monoclinic AgPS3 [No. 12]
functional: GGA-PBEsol
enthalpy of formation: -0.18 eV per atom

trigonal Si12CN15 [No. 143]
functional: PBEsol0
computed energy gap between occupied and unoccupied states: 3.328 eV
highest spin moment of any atom: 0.383 μB

rhombohedral InGaC3N6 [No. 161]
functional: rev-vdW-DF2
CBM effective mass: 0.92 m0

Al2PAs [R3m], (11-20) surface, 9.9 Å film
functional: PBE+D3
computed energy gap: 0.86 eV

trigonal SnGe(11-20) [No. 156], film thickness: 4.3 Å, termination: H
functional: LDA
remark: doubtful: it includes the strain energy of another functional's geometry
surface energy referenced to the bulk and molecular H2: 0.302 J m⁻²

Hf2ZrS4Te2 [C2/m], sheet, 1 layer
functional: optB88-vdW
EA: 5.16 eV

Zn5S2Se2Te [Imm2], (010) surface, 6.0 Å film
functional: MACE-MPA-0 (machine-learned potential)
remark: doubtful: the cells may differ in a second way, such as a distortion that only some of them made, so their differences needn't come from the stated change
surface formation energy: 0.32 J m⁻²

tungsten phosphide, slab model of the (100) surface, t ≈ 11 Å, outermost P atoms replaced with C
functional: LDA
electron work function: 5.35 eV